α-Al2O3 (space group R-3c), F on O's site next to Zn on Al's site, charge 0, atom: F with 3 Al at 1.89 to 2.15 Å and 1 Zn at 2.36 Å, part of the defect; PBEsol ΔSCF on r2SCAN geometries (remark: such values missed their lab check, which had only other elements); F 1s core-level binding energy shift relative to substitutional F on the O site in charge state +1 -0.75 eV
amorphous InGaZnO4 with 6.9 OH groups/nm², F atom (bonded to In of the surface; F-surface In 2.15 Å) of reacted ClF3 (split into ClF2O (with O from the slab, on In) and F (on In)), coverage 0.86 per nm²; HSE06 ΔSCF on r2SCAN+rVV10 geometries (remark: not checked against measurements; one small patch, and a learned potential made the glass; the surface is metastable, as it has a lower form; other products may be lower); F 1s core-electron binding energy (CEBE) shift referenced to the mean CEBE of the inequivalent F atoms attached to Cl in an isolated ClF3 molecule -4.95 eV
amorphous HfO2 with 6.7 OH groups/nm², F atom (bonded to Si, and to Hf of the surface) of intact adsorbed SiF4, coverage 0.84 per nm²; r2SCAN ΔSCF on r2SCAN+rVV10 geometries (remark: not checked against measurements; one small patch, and a learned potential made the glass); F 1s XPS chemical shift referenced to the F atom bonded to Si in the free SiF4 molecule -4.36 eV; initial-state F 1s chemical shift referenced to Si-bonded F in the free SiF4 molecule -2.11 eV; final-state contribution to the F 1s core-level shift relative to F bonded to Si in gas-phase SiF4 -2.25 eV
hydroxylated anatase TiO2(001), with 4.7 terminal OH per nm², F atom (bonded to 2 Ti of the surface) of reacted MoF6 (split into F5MoO (with O from the slab, on Ti) and F (on Ti)), coverage 0.78 per nm²; PBEsol ΔSCF on r2SCAN+rVV10 geometries (remark: not checked against measurements; the real surface's full reconstruction is left out; other products may be lower); F 1s XPS chemical shift referenced to the F atom bonded to Mo in the free MoF6 molecule -2.88 eV
MgO (space group Fm-3m), F on O's site next to a vacancy of O, charge +1, atom: F with 6 Mg at 2.16 to 2.25 Å, part of the defect; r2SCAN ΔSCF (remark: such values missed their lab check, which had only other elements); F 1s core-level binding energy shift relative to substitutional F on the O site in charge state +1 -0.24 eV; F 1s initial-state CLS vs. F_O (q = +1) -0.07 eV; final-state screening term in ΔE_B(F 1s) relative to F_O(q = +1) -0.17 eV
CoSi2(111) without adsorbates, its outer trilayer consisting of one Co plane between two Si planes, F atom (in F3S; bonded to S; one of 3 alike) of reacted SF6 (split into F3S (on Co) and 3 × F (on Si)), coverage 0.91 per nm²; RPBE ΔSCF on r2SCAN+rVV10 geometries (remark: not checked against measurements; other products may be lower); F 1s binding energy shift relative to F bonded to S in gas-phase SF6 (work function of the adsorbate-free surface added) -3.27 eV
α-cristobalite SiO2(101) with 2.4 OSiMe3 and 2.4 OH per nm², F atom (bonded to C of the surface; accepting an H bond from O) of reacted XeF2 (split into Xe (with no bond to the surface), F (on Si) and CH3F (with CH3 from the slab, with no bond to the surface)), coverage 0.61 per nm²; PBEsol ΔSCF on r2SCAN+rVV10 geometries (remark: not checked against measurements; one of several forms of this termination; other products may be lower); F 1s XPS chemical shift referenced to the F atom bonded to Xe in the free XeF2 molecule 0.21 eV
Si(100)-(2×1), with one H on each dimer atom, F atom (bonded to Si of the surface; one of 2 alike) of reacted SF4 (split into F2S (on Si) and 2 × F (on Si)), coverage 0.85 per nm²; PBEsol ΔSCF on r2SCAN+rVV10 geometries (remark: not checked against measurements; other products may be lower); F 1s core-electron binding energy (CEBE) shift referenced to the mean CEBE of the inequivalent F atoms attached to S in an isolated SF4 molecule -3.70 eV
clean (110) surface of tungsten, F atom (bonded to 2 W of the surface) of the adsorbed product of the step WF6 → WF5* + F*, coverage 0.88 per nm²; PBEsol ΔSCF on r2SCAN+rVV10 geometries (remark: not checked against measurements; the product may have lower forms); F 1s binding energy shift relative to F bonded to W in gas-phase WF6 (work function of the adsorbate-free surface added) -3.97 eV
bare NiSi(010), in the setting Pnma, whose b is the shortest axis, F atom (in F5W; bonded to W; F-W 1.91 Å; one of 3 alike) of reacted WF6 (split into F5W (on Si) and F (on Si)), coverage 0.89 per nm²; PBEsol ΔSCF on r2SCAN+rVV10 geometries (remark: not checked against measurements; the thin slab distorts; the surface is metastable, as it has a lower form; other products may be lower); F 1s binding energy shift relative to F bonded to W in gas-phase WF6 (work function of the adsorbate-free surface added) -4.20 eV
hydroxylated m-ZrO2(-111) slab with 4.5 bridge-bonded OH per nm² of surface, F atom (bonded to C; one of 6 alike) of intact adsorbed hexafluoroacetylacetone (enol), coverage 0.75 per nm²; r2SCAN ΔSCF on r2SCAN+rVV10 geometries (remark: not checked against measurements; at best metastable, as a reacted form is lower; a bond of the surface opens); F 1s BE shift (ref. C-bonded F in Hhfac gas, 1.34 Å from its non-H neighbor) -1.70 eV; initial-state part of the F 1s shift (relative to F bonded to C in gaseous Hhfac, 1.34 Å from its heavy neighbour) -0.78 eV; final-state (screening) part of the F 1s shift (relative to F bonded to C in gaseous Hhfac, 1.34 Å from its heavy neighbour) -0.92 eV
Ru(0001)-(2×2) with 0.25 ML of O in hcp sites, F atom (bonded to C; one of 6 alike) of intact adsorbed hexafluoroacetylacetone (enol), coverage 0.99 per nm²; PBEsol ΔSCF on r2SCAN+rVV10 geometries (remark: not checked against measurements); core-level F 1s binding-energy shift (relative to F bonded to C in gaseous Hhfac, 1.34 Å from its heavy neighbour, after adding the adsorbate-free surface's work function) -1.85 eV
O/TiN(111) (1 ML in bulk-continuation N sites, 1/3 of the O present as OH), F atom (bonded to Mo; F-Mo 1.85 Å; one of 2 alike) of intact adsorbed MoF6, coverage 1.08 per nm²; RPBE ΔSCF on r2SCAN+rVV10 geometries (remark: not checked against measurements; an idealized termination; may be in another magnetic state; a bond of the surface opens; a charge-transfer final state, so the main line may lie higher); F 1s binding energy shift relative to F bonded to Mo in gas-phase MoF6 (work function of the adsorbate-free surface added) -5.98 eV
bare Co(0001), F atom (bonded to Mo; F-Mo 1.83 Å; one of 2 alike) of intact adsorbed MoF6, coverage 1.19 per nm²; r2SCAN ΔSCF on r2SCAN+rVV10 geometries (remark: not checked against measurements; at best metastable, as a reacted form is lower; a charge-transfer final state, so the main line may lie higher); F 1s binding energy shift relative to F bonded to Mo in gas-phase MoF6 (work function of the adsorbate-free surface added) -4.65 eV; final-state component ΔE_final of the F 1s shift from F bonded to Mo in MoF6 gas, after addition of the work function of the surface without adsorbate -3.37 eV
wurtzite beryllium oxide, vacancy–F complex (VO–FO), charge +1, atom: F with 4 Be at 1.75 to 2.09 Å, part of the defect; r2SCAN ΔSCF (remark: such values missed their lab check, which had only other elements); F 1s core-level binding energy shift relative to substitutional F on the O site in charge state +1 -0.29 eV; F 1s initial-state CLS vs. F_O (q = +1) -0.22 eV; final-state screening term in ΔE_B(F 1s) relative to F_O(q = +1) -0.07 eV
HZO (space group Pc, no. 7), F–Al complex (FO–AlHf), polar orthorhombic phase, Hf and Zr in alternate (001) planes, charge 0, on the O site with 2 Hf at 2.04 to 2.13 Å and 1 Zr at 2.17 Å, atom: F with 1 Al at 1.99 Å, 1 Hf at 2.39 Å, 1 Zr at 2.44 Å and 1 O at 2.54 Å, part of the defect; PBEsol ΔSCF on r2SCAN geometries (remark: such values missed their lab check, which had only other elements); F 1s core-level binding energy shift relative to substitutional F on the O site in charge state +1 -0.79 eV